Formula; Symmetry; Case; Theory; Remark; Result
Cl6SnTl2; Fm-3m; biaxial ε∥ = -2.4%, (001) plane; DFT (LDA); -; "energy relative to the unstrained structure 5.005 meV atom⁻¹; average of the two in-plane principal stresses (tension taken as positive) -1.514 GPa"
CdCs2I6Sn; P4/m; biaxial ε∥ = +0.75%, (100) plane; DFT-PBEsol; doubtful: it includes the strain energy of another functional's geometry; energy relative to the unstrained structure 2.104 meV atom⁻¹
CoPb2TeO6; Fm-3m; +3% biaxial strain in the (001) plane, other dimensions held; PET-OMat-S (machine-learned potential); not the ground state; "energy relative to the unstrained structure 18.54 meV atom⁻¹; average of the two in-plane principal stresses (tension taken as positive) 6.757 GPa"
YScGaN3; Cm; -2% biaxial strain in the (001) plane; PET-OMAD-S (machine-learned potential); -; "energy relative to the unstrained structure 11.28 meV atom⁻¹; average of the two in-plane principal stresses (tension taken as positive) -7.864 GPa"
Al3NiRu2; Cmmm; biaxial ε∥ = -0.75%, (001) plane; DFT-PBEsol; -; "energy relative to the unstrained structure 1.807 meV atom⁻¹; average of the two in-plane principal stresses (tension taken as positive) -2.849 GPa"
Ba2CuHgO4; P4/mmm; biaxial ε∥ = +2.4%, (100) plane; PET-OMat-S (machine-learned potential); -; "energy relative to the unstrained structure 8.016 meV atom⁻¹; average of the two in-plane principal stresses (tension taken as positive) 2.794 GPa"
Ge7Sn5; C2; biaxial ε∥ = -1.5%, (010) plane; DFT-PBEsol; -; "energy relative to the unstrained structure 3.173 meV atom⁻¹; average of the two in-plane principal stresses (tension taken as positive) -1.301 GPa"
AlInO6Zn3; R3m; -2.4% strain applied along the [1-100] axis; PET-OMat-S (machine-learned potential); -; "energy relative to the unstrained structure 3.120 meV atom⁻¹; stress along the uniaxial loading direction (positive for tension) -3.431 GPa"
CdS3SeZn3; Cm; +1.6% equibiaxial strain in (001), other strain components zero; Stillinger-Weber (force field); -; "energy relative to the unstrained structure 6.037 meV atom⁻¹; average of the two in-plane principal stresses (tension taken as positive) 2.660 GPa"
ScInN2; C2/m; -0.8% biaxial strain in the (001) plane; PET-OMAD-S (machine-learned potential); -; "energy relative to the unstrained structure 1.863 meV atom⁻¹; average of the two in-plane principal stresses (tension taken as positive) -3.155 GPa"
olivine CdLiO4P; -; -2.25% strain applied along the [100] axis; PET-OMAD-S (machine-learned potential); -; "energy relative to the unstrained structure 1.329 meV atom⁻¹; stress along the uniaxial loading direction (positive for tension) -1.674 GPa"
Te8WZr; P422; biaxial ε∥ = -1%, (110) plane; PET-MAD-S 1.6 (machine-learned potential); -; "energy relative to the unstrained structure 1.211 meV atom⁻¹; average of the two in-plane principal stresses (tension taken as positive) -0.675 GPa"
AlGaIn2O6; Cm; shear strain of +2.25% between the [100] and [010] directions; optB88-vdW; -; "energy relative to the unstrained structure 0.882 meV atom⁻¹; tangential stress 1.048 GPa"
wurtzite AlP; P63mc; -1% biaxial strain in the (0001) plane; DFT-r2SCAN; -; "energy relative to the unstrained structure 2.711 meV atom⁻¹; average of the two in-plane principal stresses (tension taken as positive) -2.130 GPa"
zinc-blende GaAs; F-43m; +1.5% biaxial strain in the (001) plane; Tersoff (force field); -; "energy relative to the unstrained structure 4.107 meV atom⁻¹; average of the two in-plane principal stresses (tension taken as positive) 1.900 GPa"
BaSrPt10; P6/mmm; +2% biaxial strain in the (0001) plane, other dimensions held; PET-MAD-S 1.6 (machine-learned potential); -; "energy relative to the unstrained structure 14.26 meV atom⁻¹; average of the two in-plane principal stresses (tension taken as positive) 5.698 GPa"
ordered InP0.2As0.8; I-4m2; -1.5% strain applied along the [110] axis; DFT-PBEsol; -; "energy relative to the unstrained structure 0.937 meV atom⁻¹; stress along the uniaxial loading direction (positive for tension) -0.681 GPa"
wurtzite GaSb; P63mc; biaxial ε∥ = +3.6%, (0001) plane; DFT-PBE; -; "energy relative to the unstrained structure 22.37 meV atom⁻¹; average of the two in-plane principal stresses (tension taken as positive) 3.164 GPa"
NiPt; P2; -1.6% strain applied along the [001] axis; MACE-MPA-0 (machine-learned potential); -; "energy relative to the unstrained structure 2.409 meV atom⁻¹; stress along the uniaxial loading direction (positive for tension) -3.533 GPa"
Al2ScInN4; P2/m; +1.6% uniaxial strain along [001]; SCAN; -; "energy relative to the unstrained structure 3.104 meV atom⁻¹; stress along the uniaxial loading direction (positive for tension) 6.496 GPa"
Au4BiPb; F-43m; biaxial ε∥ = +0.8%, (001) plane; MACE-MPA-0 (machine-learned potential); -; "energy relative to the unstrained structure 0.411 meV atom⁻¹; average of the two in-plane principal stresses (tension taken as positive) 0.362 GPa"
CoGdNi4; Cmmm; +1% strain applied along the [100] axis; PET-OMat-S (machine-learned potential); -; "energy relative to the unstrained structure 0.652 meV atom⁻¹; stress along the uniaxial loading direction (positive for tension) 1.524 GPa"
SZn; P3m1; +2.4% strain applied along the [1-100] axis; PET-OMat-S (machine-learned potential); -; "energy relative to the unstrained structure 3.422 meV atom⁻¹; stress along the uniaxial loading direction (positive for tension) 2.248 GPa"
AlGaO3; R3c; +1% uniaxial strain along [0001]; MACE-MPA-0+D3(BJ) (machine-learned potential); -; "energy relative to the unstrained structure 0.895 meV atom⁻¹; stress along the uniaxial loading direction (positive for tension) 3.141 GPa"